Simulation summary

Formula & Space group & System & Method & Remark & Principal value of A(⁶⁹Ga) closest to zero [MHz] & ⁶⁹Ga A-tensor eigenvalue of intermediate magnitude [MHz] & ⁶⁹Ga A-tensor eigenvalue of largest magnitude [MHz] \\
\hline
wurtzite GaN & - & P–P defect pair (P$_{\mathrm{N}}$–P$_{\mathrm{N}}$), charge +1, spin 1/2, about Cs symmetry, nucleus: Ga with 3 N at 1.92 to 1.93 Å and 1 P at 2.23 Å, 2.23 Å from the atom with the most spin, mean of 2 alike & hybrid DFT (HSE06) & this charge is never the stable one; the isotropic part lacks core polarization & -25.6 & -27.0 & -30.1 \\
beta-Ga2O3 & C2/m & Mg on Ga's site next to interstitial Ga, charge +1, spin 1/2, on the Ga site with 6 O at a mean 2.00 Å, about C1 symmetry, nucleus: Ga with 4 O at 1.82 to 2.21 Å and 1 Ga at 2.48 Å, part of the defect and with the most spin & hybrid DFT (HSE06) & this charge is never the stable one; the isotropic part lacks core polarization & 2243 & 2247 & 2474 \\
zincblende GaAs & F-43m, cubic & Pt atom occupying a Ga lattice site (Pt$_{\mathrm{Ga}}$), charge 0, spin 3/2, about Td symmetry, nucleus: Ga with 4 As at 2.45 to 2.46 Å, 3.99 Å from the atom with the most spin, mean of 12 alike & hybrid DFT (HSE06) & the ground state is unsure; the isotropic part lacks core polarization & 14.3 & 14.9 & 21.3 \\